Computed values

compound & symmetry & system & functional & calculated band gap [eV] & experiment \\
\hline
boron nitride & P6_3/mmc & initial structure: NiAs type & non-SCC DFTB+LJ (tight binding) & 2.88 & BN (hexagonal, P63/mmc): band gap 6.4 eV (approximate) \\